Computed values

Within r2SCAN+rVV10, CsBiP2S6 [P21] is found to have an electrons per atom (filled shells, Cs 5p) of 6.0, a band centre from the valence band top (filled shells, Cs 5p) of -6.92 eV, an electrons per atom (filled shells, Bi 6s) of 2.0, a band centre from the valence band top (filled shells, Bi 6s) of -9.82 eV, an electrons per atom (filled shells, Bi 6p) of 2.1 and an electrons per atom (filled shells, P 3p) of 2.9.